First-principles data

Within r2SCAN+rVV10, the reaction CH3* → CH2* + H* (decomposition of an adsorbed fragment; the group's H moves to a surface Si atom that is bonded to its site, and its C atom bonds to a surface Si atom that is bonded to its site) at neighbouring atoms of two dimers in one row (Si-CH3 and Si-H) on otherwise clean Si(001)-2×1 (2.36 nm² cell) (remark: a state with two lone dangling bonds may have a lower, spin-polarized form) is found to have a new H-Si bond length in the product of 1.50 Å and a new C-Si bond length in the product of 1.89 Å.